Computed values

* zinc-blende BP (space group F-43m): HSE06 calculated band gap 2.11 eV [experimental value: band gap 2.0 eV (298 K)]
* Rb2AgInBr6 (space group Fm-3m): HSE06 calculated band gap 1.16 eV
* Mo2S3Te (space group Cm): PBE+D3(BJ) calculated band gap 0.67 eV
* GeSi5 (space group P3m1), (11-20) slab, 7.7 Å thick hydrogen-passivated film: HSE06@PBE calculated band gap 1.85 eV
* GaAl2AsSb2 (space group P3m1), (11-20) slab, thickness t = 6.4 Å: HSE06@PBE calculated band gap 0.71 eV
* ordered W0.25Mo0.75S0.25Se1.75 (space group Cm), free-standing 2D crystal, 2-layer: optB86b-vdW calculated band gap 1.17 eV
* wolframite-type ScTaO4 (space group P2/c): PBEsol calculated band gap 3.97 eV
* AlOCl (space group Pmmn): HSE06@PBE calculated band gap 7.44 eV